First-principles data

transition-state theory on optB88-vdW//r2SCAN+rVV10 gives the reaction O-H* + Hf(NMe2)4 → O-Hf(NMe2)3* + HNMe2 (Hf(NMe2)4 = tetrakis(dimethylamido)hafnium) at a full inhibitor layer of 1,2,4-triazole (bound by triazole + OH* → C2H2N3* + H2O; 4.2 per nm²), less one molecule per cell, on amorphous HfO2 with 6.7 OH/nm² (1.19 nm² periodic slab, gas held at 10 Pa) (remark: not checked against measurements; one patch of a glass that a learned potential made; the top may be a constrained point on the way into the layer; with estimated vibrations) a log10 of the net rate per site in s⁻¹ at 150 °C, ignoring competing reactions of -0.3.
optB88-vdW//r2SCAN+rVV10 predicts that H2 adsorbed on a full inhibitor layer of octylphosphonic acid (bound by OctPO3H2 → PC8H18O3* + ½ H2; 5.0 per nm²) on clean TiN(100) (simulation cell cross-section 1.78 nm²) (remark: r2SCAN+rVV10 missed its lab check on layers' densities and losses) has a molecular adsorption energy (negative if bound) of -0.08 eV.